TaRuCu2 in P4/mmm by PBE => volume 14.0 Å³ per atom